Calculated properties

formula	symmetry	system	theory	phonon frequency at 50% of cumulative κ_lat (grain size 100 nm) [cm^-1]	phonon frequency at 90% of cumulative κ_lat (grain size 100 nm) [cm^-1]
zinc chromium nitride ZnCrN₂	Pna2₁, No. 33	at 600 kelvin	r²SCAN	85	212